Simulation summary

Ni(EtCp)2 adsorbed on Ni/Si-terminated NiSi(111) precovered with 2.6 N(CH3)2 per nm² (1.54 nm² surface supercell) was studied in rev-vdW-DF2 (remark: this method missed its lab check on clean surfaces), where its adsorbate binding energy (negative = attractive) equals -1.61 eV and its coverage-induced change in adsorption energy from the clean surface (positive if weaker) equals 0.54 eV.

Within HSE06-D3//r²SCAN+rVV10, hexafluoroacetylacetone (enol) adsorbed on a free monolayer of WSe2 (not dissociated, surface concentration 0.66E14 cm-2) (remark: not checked against measurements) is found to have an electronic adsorption energy ΔE_ads, exothermic negative of -0.68 eV.

Within rev-vdW-DF2, CH3OH on F-precovered Mo(321) (10.8 F/nm²) (1.11 nm² surface supercell) (remark: this method missed its lab check on clean surfaces) is found to have an adsorbate binding energy (negative = attractive) of -0.64 eV and a coverage-induced change in adsorption energy from the clean surface (positive if weaker) of 0.40 eV.

Within rev-vdW-DF2, adsorbed Al(CH3)3 on Ru(0001) bearing 1.3 preadsorbed 1,1,1,5,5,5-hexafluoroacetylacetonate (hfac) groups per nm² (1.59 nm² cell, hfac: hexafluoroacetylacetonate) (remark: this method missed its lab check on clean surfaces; an adsorbed state may be short-lived) is found to have an adsorbate binding energy (negative = attractive) of -1.98 eV.

Within rev-vdW-DF2, HCOOH_ads on iridium (100) (remark: this method missed its lab check) is found to have an adsorbate binding energy (negative = attractive) of -0.85 eV and a formation energy referenced to gas-phase H2O, CH4 and H2 of 1.12 eV.

Within RPBE//rev-vdW-DF2, Si2Cl6 adsorbed on silicon-terminated IrSi(011) (lattice axes b < a < c) with a precoverage of 19.1 Ir per nm² (1.57 nm² surface supercell) (remark: the same calculation in rev-vdW-DF2 missed its lab check on clean surfaces; the surface itself rearranges) is found to have an adsorbate binding energy (negative = attractive) of 0.62 eV.

Within rev-vdW-DF2, ZrCp2Cl2 adsorbed on Al-terminated D023-ZrAl3(110) (remark: this method missed its lab check) is found to have an adsorbate binding energy (negative = attractive) of -0.99 eV and a formation energy w.r.t. Zr(s) + CH4(g) + HCl(g) + H2(g) of 5.55 eV.

Within rev-vdW-DF2, SiH3N(CH3)2(ads) on (Co,Si)-terminated CoSi(100) (Si precoverage = 13.7 atoms/nm²) (1.17 nm² surface supercell) (remark: this method missed its lab check on clean surfaces) is found to have an adsorbate binding energy (negative = attractive) of -0.97 eV.

N2H4(ads) on freestanding ML-WS2 (not dissociated, surface concentration 0.72E14 cm-2) was studied in ωB97M-V//r²SCAN+rVV10 (remark: not checked against measurements), where its electronic adsorption energy ΔE_ads, exothermic negative equals -0.28 eV.

XeF2 adsorbed on Si(100)-(2×1) with one NH2 and one H per dimer, all NH2 on the same side of the row (not dissociated, surface concentration 0.85E14 cm-2) was studied in r²SCAN+rVV10 (remark: not checked against measurements; at best metastable, as a reacted form is lower in r2SCAN+rVV10), where its electronic adsorption energy ΔE_ads, exothermic negative equals -0.34 eV.

HCOOH on fluorinated monoclinic ZrO2(-111) with 18.0 F/nm² (not dissociated, surface concentration 0.75E14 cm-2) was studied in r²SCAN+rVV10 (remark: not checked against measurements; the surface is metastable, as it has a lower form; a bond of the surface opens), where its electronic adsorption energy ΔE_ads, exothermic negative equals -1.23 eV.

CO2 adsorbed on CO-precovered Rh(211) with 5.6 CO per nm² (1.07 nm² surface supercell) was studied in rev-vdW-DF2 (remark: this method missed its lab check on clean surfaces), where its adsorbate binding energy (negative = attractive) equals -0.31 eV.

ZnEt2 adsorbed on GaAs(100)-(2×2), ending in As dimers with one H each (not dissociated, surface concentration 0.78E14 cm-2) was studied in r²SCAN+rVV10 (remark: not checked against measurements), where its electronic adsorption energy ΔE_ads, exothermic negative equals -0.73 eV.

Ta(NMe2)5 adsorbed on amorphous HfO2 with 6.7 F per nm² (not dissociated, surface concentration 0.84E14 cm-2) was studied in ωB97M-V//r²SCAN+rVV10 (remark: not checked against measurements; one small patch, and a learned potential made the glass; the surface is metastable, as it has a lower form; a bond of the surface opens), where its electronic adsorption energy ΔE_ads, exothermic negative equals -1.96 eV.

Within rev-vdW-DF2, Si2Cl6 adsorbed on Si-terminated PtSi(011) (axes b < a < c) precovered with 3.8 CH2CHCH2 per nm² (1.58 nm² surface supercell) (remark: this method missed its lab check on clean surfaces) is found to have an adsorbate binding energy (negative = attractive) of -0.61 eV and a coverage-induced change in adsorption energy from the clean surface (positive if weaker) of -0.10 eV.

Within r²SCAN+rVV10//rev-vdW-DF2, Al(C2H5)2I adsorbate on Al/Cu-terminated θ-phase CuAl2(101) (remark: the same calculation in rev-vdW-DF2 missed its lab check; a bond is so stretched that an adsorbate may be little more than its pieces) is found to have an adsorbate binding energy (negative = attractive) of -1.94 eV and a formation energy w.r.t. Al(s) + CH4(g) + HI(g) + H2(g) of 0.16 eV.